DFT results

Within DFT-r2SCAN, a neutral vacant iridium site (Va_Ir) in CaCu3Ir4O12 (calcium copper iridium oxide) (Im-3, cubic) (Ir-rich chemical potentials) is found to have an energy of formation with atoms fixed at their unrelaxed positions of 3.52 eV and a total moment difference (final − initial) of 3.6 μ_B.